With PBEsol, we obtain for (Mg, Si)-codoped w-Al0.75Sc0.25N with Mg on 2.08% and Si on 2.08% of cation sites (σ = 0, monodomain, single SQS configuration, Al34Sc12SiMgN48) (remark: not checked against measurements) a stress-form piezoelectric constant (e33) of 2.28 C/m², a stress-form piezoelectric constant (e31) of -0.72 C/m², a stress-form piezoelectric constant (e15) of -0.29 C/m² and an e31,f of -2.00 C/m².